Calculated properties

Crystal & Symmetry & Case & Method & Work function [eV] \\
\hline
Zr$_2$MoSi$_2$ & P4/mbm & (211) surface & r2SCAN & 4.1 \\